DFT results

| Formula | Symmetry | Case | Theory | Remark | E_form [eV] |
|---|---|---|---|---|---|
| Co2PtTe4 | Fd-3m | neutral antisite platinum on the cobalt sublattice (Pt_Co), 28-atom cell, chemical potentials of the pure elements | HSE | doubtful: it includes the strain energy of another functional's geometry | -1.07 |
| GaO3Y | C2/c | neutral antisite gallium on the yttrium sublattice (Ga_Y) (site 1 of 2), 40-atom cell, chemical potentials of the pure elements | SOGGA | doubtful: it includes the strain energy of another functional's geometry | 4.80 |